DFT results

Q: What does RPBE//r2SCAN+rVV10 give for the reaction In* + 3 F* + HCl(g) → In vacancy + InF2Cl(g) + HF(g) at a top In atom (originally bonded to 3 O and 3 F) on fluorinated (111) facet of bixbyite In$_{2}$O$_{3}$ carrying 3.4 F per square nanometre (1.78 nm² cell) (remark: r2SCAN+rVV10 missed its lab check on which materials etch)?
A: The ΔE$_{overall}$ per atom removed is 3.28 eV.

Q: What does RPBE + transition-state theory with a kT/h prefactor give for the dangling orbital on indium coordinated by two P and one O in the vicinity of the interface that HfO$_{2}$ forms with the In-terminated (001) surface of InP (0.9 Å into the InP from interface 2, the lower cation-terminated (001) face of InP against HfO2, total charge 0, reaction: In• + H2 → In-H + H) (remark: one path at one site in one model; the released atom ends up bonded, not free; not checked against measurements)?
A: The log10 of the ZPE-corrected reverse rate constant in s⁻¹ at 125 °C is 9.5 and the log10 of the ZPE-corrected reverse rate constant in s⁻¹ at 400 °C is 11.1.